Simulation summary

Task: estimate the r2SCAN+rVV10 result for S6Se18SiZn23 (Cm).
Answer: net magnetic moment 0.00 μB per atom

Measurements on CuMoO4 (P-1) find a formation enthalpy of -225 kcal/mol (298 K).
Q: What does r2SCAN+U+rVV10 give for CuMoO4 (Imma)?
A: The formation energy is -1.45 eV per atom.

Task: estimate the DFT-r2SCAN result for MnO48V16Zn7 (C2/m) (remark: the magnetic order is undecided).
Answer: largest atomic moment 3.91 μB, magnetisation 0.07 T and lead of parallel spins over the best other order 0.0 meV per magnetic atom

Q: What does the study of adsorption in HSE06+D4 (starting from r2SCAN's structures) give for the (001) surface of ScTa2C3 (Immm)?
A: The adsorption energy of H by HSE06+D4 is -0.40 eV.

Task: estimate the r2SCAN+rVV10 result for Ga4Se7Sr (Pmn21).
Answer: shear modulus 11 GPa and Young's modulus 30 GPa

Q: What does DFT-r2SCAN give for HfTa3PbB4 (Cmcm)?
A: The formation energy is -0.74 eV per atom.

Task: estimate the DFT-r2SCAN result for the (010) surface plane of AlOsRu6Ti6 (C2/m).
Answer: surface energy 2.85 J/m²

Task: estimate the DFT-r2SCAN result for C5Sc4TaTi (C2).
Answer: formation energy -0.74 eV per atom